Computed values

RbInSe (Cmcm, orthorhombic) by r2SCANh -> calculated smallest direct gap 0.593 eV
Ba2HFI2 (P-4m2, tetragonal) by DD-r2SCANH -> calculated smallest direct gap 5.609 eV
Mg5S4Te (I-4m2, tetragonal) by HSE -> calculated smallest direct gap 2.839 eV
MgCdCa2O4 (R3m, rhombohedral) by HSE -> calculated smallest direct gap 2.950 eV, hole conductivity effective mass (directional harmonic mean) 1.179 m_0
K2LiAlH6 (Fm-3m, cubic), pressurized to 1.5 GPa by HSE -> calculated smallest direct gap 4.218 eV
AlSiCN (P3m1), at 4 GPa by HSE -> calculated smallest direct gap 5.593 eV
K2MgZnAs2 (P-4m2) by DD-PBE0 -> calculated smallest direct gap 1.223 eV
Cu2B2S3Se (C2, monoclinic), (001) biaxial strain, ε = +2% by DD-RSH-CAM -> calculated smallest direct gap 2.998 eV